Calculated properties

| formula | symmetry | system | functional | net magnetic moment of the vacancy supercell relative to the pristine supercell [μ_B] |
|---|---|---|---|---|
| orthorhombic dicalcium stannate | Pbam | neutral oxygen-site vacancy (V_O) | r2SCAN | 0.00 |
| monoclinic Y-Co-Ga compound Y₄Co₄Ga | C2/m | neutral yttrium-site vacancy (V_Y) | r2SCAN | -0.21 |
| rhombohedral Zn₃Al₂Se₆ (zinc aluminum selenide) | R3 | neutral selenium-site vacancy (V_Se) | r²SCAN+rVV10 | 0.00 |
| triclinic Li₂Mn₅Si₅O₁₆ | P1 | neutral oxygen-site vacancy (V_O) | r²SCAN+U | 0.00 |
| triclinic Li₅Mn₉TiO₂₀ (lithium manganese titanium oxide) | P1̄ | neutral oxygen-site vacancy (V_O) | r²SCAN+U | -2 |
| orthorhombic Cd₂ZnSe₃ (cadmium zinc selenide) | Imm2 | neutral selenium-site vacancy (V_Se) | r²SCAN+rVV10 | 0.00 |
| Cd2Si2As3P | C2 | neutral Cd vacancy | r²SCAN+rVV10 | 0.00 |
| BaPdBi | Pnma | neutral Bi vacancy | r2SCAN | 0.00 |
| La2Pd2Ge | C2/c | neutral Pd vacancy | r2SCAN | 0.00 |
| monoclinic ScNb₂O₆ (scandium niobium oxide) | P2₁/c | neutral oxygen-site vacancy (V_O) | r2SCAN | -4.97 |
| monoclinic Ag₂In₂Te₃S | C2 | neutral silver-site vacancy (V_Ag) | r²SCAN+rVV10 | 0.00 |
| inverse spinel Zn2SnO4 | Imma | neutral Zn vacancy | r2SCAN | 0.00 |
| La4Ag3Ga | Amm2 | neutral La vacancy | r2SCAN | 0.46 |
| monoclinic Pt₃Sn₂Sb₄ (platinum tin antimonide) | Pm | neutral antimony-site vacancy (V_Sb) | r2SCAN | 0.00 |
| K2GeSe3 | P-1 | neutral Se vacancy | r²SCAN+rVV10 | 0.00 |
| Cu2GeTe2Se | Imm2 | neutral Se vacancy | r2SCAN | 0.00 |
| perovskite barium tin oxide | - | neutral tin-site vacancy (V_Sn) | r2SCAN | 0.00 |
| orthorhombic Hf₃IrN (hafnium iridium nitride) | Cmcm | neutral nitrogen-site vacancy (V_N) | r2SCAN | 0.00 |
| rhombohedral barium orthoarsenate | R3̄m | neutral oxygen-site vacancy (V_O) | r2SCAN | 0.00 |
| monoclinic RbHgSbSe₃ | P2₁/c | neutral selenium-site vacancy (V_Se) | r²SCAN+rVV10 | 0.00 |
| rhombohedral Bi₃InSe₆ (bismuth indium selenide) | R3m | neutral selenium-site vacancy (V_Se) | HSE06+D3 | 0.00 |
| trigonal KSbTeO₆ | P3̄1c | neutral oxygen-site vacancy (V_O) | HSE06 | 0.00 |
| rhombohedral ZnAlAsSe | R3m | neutral selenium-site vacancy (V_Se) | r²SCAN+rVV10 | 0.00 |
| triclinic Sr₄Hf₃TiO₁₂ (strontium hafnium titanium oxide) | P1̄ | neutral oxygen-site vacancy (V_O) | r2SCAN | 0.00 |